DFT results

compound & space group & case & functional & result \\
\hline
Zr4Cu3SrO12 & Im-3, no. 204 & - & hybrid DFT (HSE06) & electronic permittivity 4.60; refractive index 2.15; birefringence 0.000; reflectance below the gap 0.133; electronic polarisability 30.9 Å³ per formula unit \\
distorted perovskite HfCaS3 & - & holes & HSE06+SOC & Seebeck coefficient at 300 K (doping 1e+18 per cm³) 412 μV/K; Seebeck coefficient at 300 K (doping 1e+19 per cm³) 224 μV/K; Seebeck coefficient at 300 K (doping 1e+20 per cm³) 97 μV/K; Seebeck coefficient at 300 K (doping 1e+21 per cm³) 53 μV/K \\